r2SCAN on r2SCAN+rVV10 geometries predicts that a surface Mo atom (bonded to H and 10 Mo, and to S of the adsorbate; 0.1 Å above the adsorbate-free surface's top heavy atom) beside reacted BuSH (split into C4H9S (on Mo) and H (on Mo)) on clean Mo(110) (coverage 0.89 × 10¹⁴ cm⁻²) (remark: other products may be lower) has an atoms-in-molecules (AIM) charge on Mo in the ground state of 0.34 e and a Bader charge on core-ionised Mo, counting the hole's positive charge of -0.12 e.